Simulation summary

With r2SCAN+rVV10, we obtain for Au(111) on RhSi(001) (FeSi structure) a work of separation of 2.23 J/m², a work of adhesion (at most twice the metal's surface energy) of 2.23 J/m², a contact angle of 35 degrees and a spacing of 2.08 Å.

Calculations on a cubic AlP(110)/tetragonal CuAlSe2(110) junction with r2SCAN+rVV10 yield a work of separation of 1.71 J/m², a shortest distance across of 2.22 Å and an interface dipole of 0.00 eV.

With r2SCAN+rVV10, we obtain for an orthorhombic Sr2Si(100)/cubic YN(100) junction a work of separation of 0.64 J/m², a shortest distance across of 2.65 Å and an interface dipole of -0.22 eV.

Calculations on I41/amd WB(001) on R-3m Sb2Te3(0001) with r2SCAN+rVV10 yield a shortest distance across of 2.57 Å and an interface dipole of 0.36 eV.